Computed values

[PBEsol (partly with r2SCAN force constants) + T-matrix and Boltzmann transport] zinc-blende InP (space group F-43m), Ru on In's site, charge +1, no free-carrier scattering, 1e20 defects/cm³ (remark: the same calculation in r2SCAN missed its lab check on dopants that give free carriers; from a small supercell, whose images affect the defect strongly): lattice thermal conductivity at 300 K (with only the defect's mass change) = 48.5 W/(m K)
[HSE06 (partly with r2SCAN force constants) + T-matrix and Boltzmann transport] cubic gallium arsenide, Si replacing As, defect charge -1, carrier-phonon scattering not included (remark: the same calculation in r2SCAN missed its lab check on dopants that give free carriers; the defect's scattering is probably a little low): lattice thermal conductivity at 300 K (1e17 defects/cm³) = 46.2 W/(m K), lattice thermal conductivity at 300 K (1e18 defects/cm³) = 46.1 W/(m K), lattice thermal conductivity at 300 K (1e19 defects/cm³) = 45.2 W/(m K), lattice thermal conductivity at 300 K (1e20 defects/cm³) = 39.2 W/(m K), lattice thermal conductivity at 300 K (1e21 defects/cm³) = 22.7 W/(m K)
[PBEsol (partly with r2SCAN force constants) + T-matrix and Boltzmann transport] C (space group Fd-3m), Y on C's site, charge -1, no free-carrier scattering, 1e20 defects/cm³ (remark: the same calculation in r2SCAN missed its lab check on dopants that give free carriers; from a small supercell, whose images affect the defect strongly): lattice thermal conductivity at 300 K (with only the defect's mass change) = 568 W/(m K), lattice thermal conductivity at 300 K (with only the defect's force-constant change) = 480 W/(m K)
[r2SCAN + T-matrix and Boltzmann transport] β-gallium oxide (space group C2/m), N replacing O, 3-coordinated O site shared by two Ga tetrahedra, net charge +1, nitrogen shifted off the lattice site, phonon–carrier scattering omitted, N_defect = 1×10^20 cm^-3, orientation-averaged (remark: this method missed its lab check on dopants that give free carriers; the defect's scattering is probably a little low): lattice thermal conductivity at 300 K (with only the defect's force-constant change) = 16.7 W/(m K)
[PBEsol (partly with r2SCAN force constants) + T-matrix and Boltzmann transport] zinc-blende silicon carbide, Hf replacing C, neutral, off-site Hf, vacancy–interstitial-like, defect concentration 1×10²⁰ cm⁻³ (remark: the same calculation in r2SCAN missed its lab check; may not be converged in the phonon mesh; from a small supercell, whose images affect the defect strongly): lattice thermal conductivity at 300 K (free paths limited by boundaries to 20 nm) = 24.3 W/(m K), lattice thermal conductivity at 300 K (free paths limited by boundaries to 100 nm) = 44.3 W/(m K), lattice thermal conductivity at 300 K (free paths limited by boundaries to 1000 nm) = 61.8 W/(m K)
[PBEsol (partly with r2SCAN force constants) + T-matrix and Boltzmann transport] zinc-blende gallium phosphide (space group F-43m), Sn replacing Ga, q = +1, defect density 1×10²⁰ cm⁻³, without phonon-carrier scattering (remark: the same calculation in r2SCAN missed its lab check on dopants that give free carriers; the defect's scattering is probably a little low): lattice thermal conductivity at 300 K (with only the defect's force-constant change) = 88.8 W/(m K)
[PBEsol (partly with r2SCAN force constants) + T-matrix and Boltzmann transport] wurtzite AlN (space group P63mc), interstitial Li, charge +1, no free-carrier scattering, averaged over directions (remark: the same calculation in r2SCAN missed its lab check on dopants that give free carriers; the defect's scattering is probably a little low): lattice thermal conductivity at 300 K (1e17 defects/cm³) = 312 W/(m K), lattice thermal conductivity at 300 K (1e18 defects/cm³) = 311 W/(m K), lattice thermal conductivity at 300 K (1e19 defects/cm³) = 295 W/(m K), lattice thermal conductivity at 300 K (1e20 defects/cm³) = 217 W/(m K), lattice thermal conductivity at 300 K (1e21 defects/cm³) = 105 W/(m K)
[PBEsol (partly with r2SCAN force constants) + T-matrix and Boltzmann transport] cubic indium oxide, Al replacing In, In(S6) site, q = 0 (remark: the same calculation in r2SCAN missed its lab check): lattice thermal conductivity at 300 K (1e17 defects/cm³) = 12.8 W/(m K), lattice thermal conductivity at 300 K (1e18 defects/cm³) = 12.8 W/(m K), lattice thermal conductivity at 300 K (1e19 defects/cm³) = 12.7 W/(m K), lattice thermal conductivity at 300 K (1e20 defects/cm³) = 12.1 W/(m K), lattice thermal conductivity at 300 K (1e21 defects/cm³) = 9.08 W/(m K)